- gaseous POF2, name: difluorooxophosphorus: binary-encounter-Bethe (BEB) theory on G0W0 levels//ωB97X-D3(BJ) (remark: not checked against measurements) incident electron energy at maximum ionization cross section 104 eV
- gaseous SrMe2, name: dimethylstrontium: binary-encounter-Bethe (BEB) theory on G0W0 levels//ωB97X-D3(BJ) (remark: not checked against measurements) incident electron energy at maximum ionization cross section 54 eV
- gaseous CCl3Br, name: bromotrichloromethane: binary-encounter-Bethe (BEB) theory on G0W0 levels//ωB97X-D3(BJ) (remark: not checked against measurements) incident electron energy at maximum ionization cross section 68 eV
- gaseous SeMe(NEt2), name: (diethylamido)(methyl)selenium: binary-encounter-Bethe (BEB) theory on Hartree-Fock orbitals with an ωB97M-V threshold (remark: not checked against measurements) incident electron energy at maximum ionization cross section 72 eV
- gaseous ZnH(OMe), name: hydrido(methoxo)zinc: binary-encounter-Bethe (BEB) theory on G0W0 levels//ωB97X-D3(BJ) (remark: not checked against measurements) incident electron energy at maximum ionization cross section 89 eV
- gaseous BiH, name: bismuth monohydride: binary-encounter-Bethe (BEB) theory on G0W0 levels//ωB97X-D3(BJ) (remark: not checked against measurements) incident electron energy at maximum ionization cross section 46 eV
- gaseous SiCpMe3, name: (cyclopentadienyl)trimethylsilane: binary-encounter-Bethe (BEB) theory on G0W0 levels//ωB97X-D3(BJ) (remark: not checked against measurements) incident electron energy at maximum ionization cross section 69 eV
- gaseous AlMe2(OtBu), name: (tert-butoxo)dimethylaluminium: binary-encounter-Bethe (BEB) theory on G0W0 levels//ωB97X-D3(BJ) (remark: not checked against measurements) incident electron energy at maximum ionization cross section 72 eV
- gaseous P(SH), name: (sulfanyl)phosphorus: binary-encounter-Bethe (BEB) theory on G0W0 levels//ωB97X-D3(BJ) (remark: not checked against measurements; a ground state's spin is unsure) incident electron energy at maximum ionization cross section 57 eV
- gaseous MgCp(CF3), name: (cyclopentadienyl)(trifluoromethyl)magnesium: binary-encounter-Bethe (BEB) theory on Hartree-Fock orbitals with an ωB97M-V threshold (remark: not checked against measurements) incident electron energy at maximum ionization cross section 86 eV
- gaseous SiHCl, name: chlorosilylene: binary-encounter-Bethe (BEB) theory on G0W0 levels//ωB97X-D3(BJ) (remark: not checked against measurements) incident electron energy at maximum ionization cross section 60 eV
- gaseous SiCl2(OtBu), name: (tert-butoxo)dichlorosilicon: binary-encounter-Bethe (BEB) theory on G0W0 levels//ωB97X-D3(BJ) (remark: not checked against measurements) incident electron energy at maximum ionization cross section 73 eV
- gaseous HCOOMe, name: methyl formate: binary-encounter-Bethe (BEB) theory on G0W0 levels//ωB97X-D3(BJ) (remark: not checked against measurements) incident electron energy at maximum ionization cross section 89 eV
- gaseous SiMe2(NH2)2, name: diaminodimethylsilane: binary-encounter-Bethe (BEB) theory on G0W0 levels//ωB97X-D3(BJ) (remark: not checked against measurements) incident electron energy at maximum ionization cross section 72 eV
- gaseous Si(SiH3)F3, name: trifluoro(silyl)silane: binary-encounter-Bethe (BEB) theory on G0W0 levels//ωB97X-D3(BJ) (remark: not checked against measurements) incident electron energy at maximum ionization cross section 88 eV
- gaseous GaCl2I, name: dichloroiodogallium: binary-encounter-Bethe (BEB) theory on G0W0 levels//ωB97X-D3(BJ) (remark: not checked against measurements) incident electron energy at maximum ionization cross section 65 eV
- gaseous BMe2(dmae), name: (2-dimethylaminoethoxy)dimethylborane: binary-encounter-Bethe (BEB) theory on G0W0 levels//ωB97X-D3(BJ) (remark: not checked against measurements) incident electron energy at maximum ionization cross section 76 eV
- gaseous SF3Cl, name: chlorotrifluorosulfur: binary-encounter-Bethe (BEB) theory on G0W0 levels//ωB97X-D3(BJ) (remark: not checked against measurements) incident electron energy at maximum ionization cross section 98 eV
- gaseous BMe2(AsH3), name: (arsine)dimethylboron: binary-encounter-Bethe (BEB) theory on G0W0 levels//ωB97X-D3(BJ) (remark: not checked against measurements) incident electron energy at maximum ionization cross section 62 eV
- gaseous PbH2, name: lead dihydride: binary-encounter-Bethe (BEB) theory on G0W0 levels//ωB97X-D3(BJ) (remark: not checked against measurements; too low, as an outer core shell is left out) incident electron energy at maximum ionization cross section 47 eV
- gaseous GeMeI3, name: triiodo(methyl)germane: binary-encounter-Bethe (BEB) theory on G0W0 levels//ωB97X-D3(BJ) (remark: not checked against measurements) incident electron energy at maximum ionization cross section 55 eV
- gaseous SbMe2(NEtMe), name: (ethylmethylamido)dimethylantimony: binary-encounter-Bethe (BEB) theory on G0W0 levels//ωB97X-D3(BJ) (remark: not checked against measurements) incident electron energy at maximum ionization cross section 68 eV
- gaseous InCl2(SMe), name: dichloro(methanethiolato)indium: binary-encounter-Bethe (BEB) theory on G0W0 levels//ωB97X-D3(BJ) (remark: not checked against measurements) incident electron energy at maximum ionization cross section 70 eV
- gaseous GeEt3, name: triethylgermanium: binary-encounter-Bethe (BEB) theory on G0W0 levels//ωB97X-D3(BJ) (remark: not checked against measurements) incident electron energy at maximum ionization cross section 68 eV